Relaxed structures from a DFT study of atomic O adsorbed on Rh(211) precovered with 16.9 O per nm²

They can include metastable forms and reference structures, such as a clean host or a free molecule. Learned potentials proposed many of the starting structures, and made any amorphous part.

A slab (O19Rh72), relaxed in rev-vdW-DF2 with the first 36 atoms held:
91
Lattice="10.4379 0 0 -2.0876 10.227 0 0 0 25" pbc="T T F"
Rh 9.394 0.852 6
Rh 7.307 2.557 6
Rh 5.219 4.261 6
Rh 3.131 5.966 6
Rh 1.044 7.67 6
Rh -1.044 9.375 6
Rh 3.479 0 6.778
Rh 1.392 1.704 6.778
Rh -0.696 3.409 6.778
Rh 7.654 5.114 6.778
Rh 5.567 6.818 6.778
Rh 3.479 8.523 6.778
Rh 5.915 0.852 7.556
Rh 3.827 2.557 7.556
Rh 1.74 4.261 7.556
Rh -0.348 5.966 7.556
Rh 8.002 7.67 7.556
Rh 5.915 9.375 7.556
Rh 0 0 8.334
Rh 8.35 1.704 8.334
Rh 6.263 3.409 8.334
Rh 4.175 5.114 8.334
Rh 2.088 6.818 8.334
Rh 0 8.523 8.334
Rh 2.436 0.852 9.112
Rh 0.348 2.557 9.112
Rh 8.698 4.261 9.112
Rh 6.611 5.966 9.112
Rh 4.523 7.67 9.112
Rh 2.436 9.375 9.112
Rh 6.959 0 9.89
Rh 4.871 1.704 9.89
Rh 2.783 3.409 9.89
Rh 0.696 5.114 9.89
Rh -1.392 6.818 9.89
Rh 6.959 8.523 9.89
Rh 9.387 0.854 10.628
Rh 5.2 4.263 10.645
Rh 3.122 5.948 10.642
Rh -1.039 9.371 10.612
Rh 7.287 2.563 10.652
Rh 1.03 7.673 10.676
Rh 1.402 1.692 11.407
Rh 7.613 5.114 11.38
Rh 5.54 6.82 11.409
Rh 3.482 8.491 11.413
Rh 1.382 10.222 11.429
Rh 9.719 3.453 11.479
Rh 5.96 0.836 12.177
Rh 3.807 2.523 12.185
Rh 1.749 4.222 12.176
Rh -0.329 5.976 12.225
Rh 7.977 7.669 12.156
Rh 5.914 9.379 12.232
Rh 10.429 0.015 12.869
Rh -0.056 8.525 12.942
Rh 8.418 1.722 12.98
Rh 6.226 3.323 12.998
Rh 4.237 5.173 13.019
Rh 2.093 6.809 12.956
O 9.024 3.618 13.594
Rh 2.411 9.351 13.735
O 1.234 3.341 13.942
Rh 8.004 5.324 13.943
O 7.218 7.212 13.972
Rh 5.17 7.478 13.989
O 3.575 1.988 14.137
O 5.96 0.536 14.187
O 6.058 4.855 14.178
O 3.241 7.632 14.419
Rh 2.339 0.369 14.596
Rh 0.1 1.737 14.781
O -0.735 8.879 14.835
Rh -0.098 4.447 14.902
O 3.522 5.038 14.854
Rh 7.779 0.461 15.132
Rh 7.656 8.898 15.066
Rh 5.356 2.135 15.218
Rh 2.687 3.317 15.376
O 5.721 8.753 15.447
Rh 2.088 6.255 15.515
O 1.771 9.852 15.456
O 9.596 0.476 15.927
O 1.687 1.691 15.948
O 7.12 2.04 15.901
O 8.898 5.246 15.95
Rh -0.71 6.984 15.869
O 1.385 4.614 16.273
O 4.227 2.919 16.453
O 0.966 7.378 16.51
O 8.198 7.779 16.563
